PBE0-D3(BJ) run on gaseous W(NEtMe)5 finished: minimum W-N distance from the central atom to a ligand = 1.948 Å, max. W-N bond length (central atom to ligand) = 2.115 Å, q(W) of the central atom, IAO = 1.47 e, net Bader charge on the W center = 2.44 e
ωB97X-D3(BJ) run on gaseous W(NtBu)2(NMe2)2, name: bis(tert-butylimido)bis(dimethylamido)tungsten (BTBMW) finished: distance from the W centre to the nearest ligand N atom = 1.756 Å, longest W(center)–N(ligand) distance = 1.967 Å, smallest N–W–N bond angle = 107 degrees, largest N–W–N bond angle = 116 degrees